With r2SCAN meta-GGA, we obtain for HfCuGe in I4/mmm an optical dielectric constant (real part, 633 nm) of 6.9 and an imaginary part of the dielectric function at 633 nm of 20. With r2SCAN meta-GGA, we obtain for the Sr-Ca-Rh-Ag compound Sr2Ca6RhAg in Fm-3m, no. 225 a d(log moment)/d(log volume) of 0.23 and a bulk modulus B of 23.1 GPa. Calculations on the Mössbauer hyperfine parameters of 193Ir in Fe-Ir compound Fe3Ir in R-3m, no. 166 with r2SCAN meta-GGA yield an isomeric shift of iridium referred to Ir metal of 0.94 mm/s. Calculations on RuS3Cl8 in P-1, no. 2 with HSE06 hybrid DFT yield a calculated lowest direct bandgap of 3.19 eV and a calculated fundamental gap including spin–orbit effects of 3.12 eV. With r²SCAN+rVV10, we obtain for potassium erbium neptunium sulfide (K3Er3NpS8) in R-3m, no. 166 a distance between the nearest neptunium and sulfur atoms of 2.71 angstrom, a distance between the nearest erbium and sulfur atoms of 2.72 angstrom and a distance between the nearest potassium and sulfur atoms of 3.17 angstrom. Calculations on BaIn2Se2S2 in Cccm with r²SCAN + SOC yield a SOC-induced valence-band spin splitting of 0.00 meV, a spin-splitting parameter α of the valence band of 0.00 eV Å, a conduction band spin-splitting energy of 0.00 meV and a linear spin-splitting coefficient of the conduction band of 0.00 eV Å. Calculations on lithium aluminum chloride (LiAlCl4) in P21/c, no. 14 with r2SCAN meta-GGA yield an effective electron mass at 9° to the a* axis of 0.45 mₑ, an effective mass of electrons at an angle of 9° to the crystallographic c axis of 0.53 mₑ and a b-axis electron effective mass of 0.55 mₑ. Calculations on quadruple perovskite CaCu3Mn4O12 in Im-3, no. 204 with HSE06 hybrid DFT yield a calculated band gap E_g of 1.29 eV. Calculations on La3ZrIn12 in P4/mmm with r2SCAN meta-GGA yield an optical dielectric constant (real part, 633 nm) of -14 and an imaginary part of the dielectric function at 633 nm of 25. Calculations on Ti4InC3 in P63/mmc with r2SCAN meta-GGA yield a resistivity–mean free path product along the worst axis of 57.6 ×10⁻¹⁶ Ω m². With r²SCAN+rVV10, we obtain for Na3Tl3CdCl8 in R-3m a principal EFG component V_zz at the Na site of 0.25 ×10²¹ V/m², an asymmetry parameter of the electric field gradient at Na of 0.07, a size of the Na NMR quadrupolar coupling C_Q of 0.618 MHz, a highest pure quadrupole resonance frequency of sodium of 0.309 MHz, a principal EFG component V_zz at the Tl site of -8.64 ×10²¹ V/m² and an asymmetry parameter of the electric field gradient at Tl of 0.26. With r2SCAN meta-GGA, we obtain for the Ca-Pd-In compound CaPdIn in P-62m, no. 189 a plasma energy of 4.63 eV, an rms electron group velocity at E_F of 5.62 ×10⁵ m/s, a λ × ρ_0 of 15.0 ×10⁻¹⁶ Ω m², a minimum plasma frequency of 4.48 eV, a largest principal plasma frequency of 4.70 eV and a figure of merit ρλ along the optimal transport axis of 14.8 ×10⁻¹⁶ Ω m². With r²SCAN+rVV10, we obtain for Rb3AlP2 in Ibam an E_above_hull of 12 meV per atom, a cohesive energy of the solid of 2.82 eV atom⁻¹ and a crystallographic density D_x of 3.06 g/cm^3. Calculations on ordered Ba0.2Sr0.5Ca0.3 in C2/m, no. 12 with r2SCAN meta-GGA yield an avg. Bader vol. (Ba) of 54.1 Å3, an avg. Bader vol. (Sr) of 50.8 Å3 and an avg. Bader vol. (Ca) of 60.4 Å3. Calculations on ZrNbCAs in P-3m1, no. 164 with r2SCAN meta-GGA yield a modulus of rigidity (G) of 126 GPa, an elastic modulus of 310 GPa, a Poisson ratio of 0.23, a crystallographic density D_x of 7.34 g/cm^3, a bulk modulus B of 192 GPa and a Ranganathan–Ostoja-Starzewski anisotropy index of 0.27. With r²SCAN shifted to the HSE06 gap, we obtain for Na2VO2(PO4) in P21/c, no. 14 a refractive index at 589 nm for light polarized along b of 1.71, a refractive index at 589 nm in a direction 12° from the a axis of 1.72 and a RI at 589 nm (41° from the c axis) of 1.76.